Crystal; Symmetry; Functional; Remark; Result
BaPd3Ga2; P6/mmm; DFT-r2SCAN; -; "Ba 5d contribution to N(EF) in states per eV per Ba atom 0.17; Pd 4d contribution to N(EF) in states per eV per Pd atom 0.13; Ga 4s contribution to N(EF) in states per eV per Ga atom 0.046; Ga 4p contribution to N(EF) in states per eV per Ga atom 0.28"
InBi2SrO6; R3, no. 146; DFT-r2SCAN; metallic, and in good metals electrons carry most of the heat; "K/μ 3.98; vl 4.43 km s⁻¹; sound velocity vT (shear mode) 1.92 km s⁻¹; average speed of sound 2.17 km s⁻¹; Debye temperature θD 259 K; amorphous limit of the lattice thermal conductivity 0.74 W/(m·K)"
Li3YI6; C2; r²SCAN+rVV10; -; "shear modulus μ 10.4 GPa; Young's modulus E 25.8 GPa; lateral contraction ratio ν 0.24; ρ 4.40 g/cm³; K 16.4 GPa; universal anisotropy factor AU 0.26"
RbZnPuF6; Imma; DFT-r2SCAN; -; "energy separation to the next valence band of the same spin 0.00 eV; energy spacing ΔE between the α- and β-spin valence-band tops 2.92 eV"
Ga2Ag2La; P4/nmm, no. 129; DFT-r2SCAN; -; "minimum silver–gallium bond distance d_min 2.55 Å; minimum lanthanum–silver bond distance d_min 3.38 Å"
LaBi3; Pm-3m; r²SCAN+rVV10; -; "lanthanum electric field gradient (Vzz) 0.00 ×10²¹ V/m²; bismuth electric field gradient (Vzz) 67.0 ×10²¹ V/m²; asymmetry parameter η of the Bi EFG tensor 0.00; Bi quadrupolar coupling magnitude 684 MHz; highest Bi NQR frequency 114 MHz"
Sn2PuKF8; P-1, no. 2; r²SCAN+U; -; Pu local moment 4.33 μB
AlAgBa; P21/c, no. 14; DFT-r2SCAN; -; "λ at the reflectance dip 440 nm; R at the reflectance dip 44 %"
Y3Rh2Ge7; Cmmm; DFT-r2SCAN; -; "perceptual lightness L* 79; redness (a*) 0.00; b* value 0.00; metric chroma C*ab 0.00"
LaRhSb2; P4/nmm; r²SCAN+rVV10; -; "plasma frequency ωp 3.72 eV; √⟨v_F²⟩ 4.70 ×10⁵ m/s; bulk resistivity × electron mean free path 19.1 ×10⁻¹⁶ Ω m²; minimum unscreened plasma frequency 2.41 eV; maximum plasma frequency 4.23 eV; resistivity scaling figure of merit ρλ for the best axis 15.5 ×10⁻¹⁶ Ω m²"
PdLaSi; P21/c, no. 14; DFT-r2SCAN; -; volume per atom 22 Å^3/atom
HgVF6; R-3; DFT-r2SCAN; -; CBM effective mass 4.90 mₑ
C9H6BrNO; C2/c, no. 15; r²SCAN+rVV10; -; "minimum hydrogen–oxygen bond distance d_min 1.01 Å; minimum carbon–hydrogen bond distance d_min 1.08 Å; minimum carbon–nitrogen bond distance d_min 1.32 Å; minimum carbon–oxygen bond distance d_min 1.33 Å; shortest C–C distance 1.37 Å; minimum carbon–bromine bond distance d_min 1.89 Å"
SnIn2Rh3Y3; Amm2, no. 38; DFT-r2SCAN; -; "perceptual lightness L* 74; redness (a*) -3; b* value -5; metric chroma C*ab 6"
KHSO5·H2O; C2/c, no. 15; r²SCAN+rVV10; -; "C11 51.9 GPa; C12 20.6 GPa; C13 13.9 GPa; C22 40.8 GPa; C23 16.0 GPa; C33 39.8 GPa"
ScTa3Mn8; Cm; DFT-r2SCAN; -; formation energy from the elements -0.1 eV/atom
Mn3Zr2Si; P63/mmc, no. 194; DFT-r2SCAN; -; net magnetization 0.0 Bohr magnetons per atom
CdHo; Pm-3m, no. 221; DFT-r2SCAN; -; formation energy from the elements -0.4 eV/atom
MnAsO4·H2O; C2/c; r²SCAN+U; -; "number of electrons in occupied 4p states per As atom 1.1; occupied As 4p band center relative to the valence band maximum -5.08 eV; number of electrons in occupied 2p states per O atom 5.0; occupied O 2p band center relative to the valence band maximum -3.09 eV"
CaTi2O4; Cmcm; DFT-r2SCAN; -; "TMF 411 K; Curie–Weiss θ -293 K; spin wave (SW) bandwidth WSW 309 meV; spin-wave velocity along the fastest direction 98 km s⁻¹; smallest spin wave velocity 15 km s⁻¹"
HfMgN2; I41/amd, no. 141; DFT-HSE06; -; computed band gap Eg 1.8 eV
YTe3; Cmcm; r²SCAN+rVV10; -; "shear modulus μ 24.6 GPa; Young's modulus E 62.6 GPa; lateral contraction ratio ν 0.27; ρ 6.53 g/cm³; K 41.2 GPa; universal anisotropy factor AU 2.0"
LaRuAl5; P4/mmm; DFT-r2SCAN; -; "number of electrons in occupied 3p states per Al atom 1.9; DOS-weighted average of E − EF over occupied Al 3p states -2.90 eV"
Ga4Cu2PdY; R-3m, no. 166; DFT-r2SCAN; -; "average partial charge on yttrium by Bader partitioning 1.67 e; average partial charge on palladium by Bader partitioning -0.68 e; average partial charge on copper by Bader partitioning -0.29 e; average partial charge on gallium by Bader partitioning -0.10 e"